{"formula": "RhH(CO)4* → Rh(CO)4* + H* on Rh(111) precovered with 6.0 CO/nm²", "case": "1.01 nm² cell", "xc": "harmonic transition-state theory on RPBE//rev-vdW-DF2", "remark": "the layer rearranges into a higher form than its reference, and a lower one may exist; any barrier to entering the layer is left out", "log10 of the reactive sticking coefficient at 300 °C, neglecting site blocking by the layer": -0.4}
{"formula": "reaction chd* → cyclo[CH2CHCHCHCHCH]* + H* on Ir(111) precovered with 2.5 Me-amd per nm²", "case": "1.61 nm² cell, Me-amd: N,N'-dimethylacetamidinate, chd: 1,3-cyclohexadiene", "xc": "harmonic transition-state theory on r2SCAN+rVV10//rev-vdW-DF2", "remark": "the same calculation in rev-vdW-DF2 missed its lab check on clean surfaces' barriers; any barrier to entering the layer is left out; may be too fast, as any rise to the separated fragments isn't counted", "log10 of the reactive sticking coefficient at 300 °C, neglecting site blocking by the layer": 0.0}
{"formula": "CH3CH2OH* → CH3CH2O* + H* on Ru(0001) precovered with 5.9 CH3/nm²", "case": "1.02 nm² cell", "xc": "harmonic transition-state theory on rev-vdW-DF2", "remark": "this method missed its lab check on clean surfaces' barriers; any barrier to entering the layer is left out", "log10 of the reactive sticking coefficient at 300 °C, neglecting site blocking by the layer": -4.4}
{"formula": "N2H4* → NH2NH* + H* on Mo(321) precovered with 2.7 CH2CHCH2/nm²", "case": "1.11 nm² cell", "xc": "harmonic transition-state theory on RPBE//rev-vdW-DF2", "remark": "any barrier to entering the layer is left out", "log10 of the reactive sticking coefficient at 300 °C, neglecting site blocking by the layer": -5.7}